Computed values

| crystal | case | theory | remark | Si-N bond length (min) [angstrom] | Si-N bond length (max) [angstrom] | interatomic distance between bonded Si and H atoms [angstrom] |
|---|---|---|---|---|---|---|
| bare β-Si3N4(0001) | surface Si atom (bonded to 3 N and H; 0.4 Å below the adsorbate-free surface's top heavy atom) beside intact adsorbed Sn(NMe2)4, coverage 0.67 per nm² | r2SCAN+rVV10 | the surface is metastable, as it has a lower form | 1.61 | 1.78 | 1.66 |